Calculated properties

We ran DFT (PBE) on CrBrCl (P4/nmm) (remark: without LO-TO splitting) and found that its highest zone-center phonon is 190 cm-1.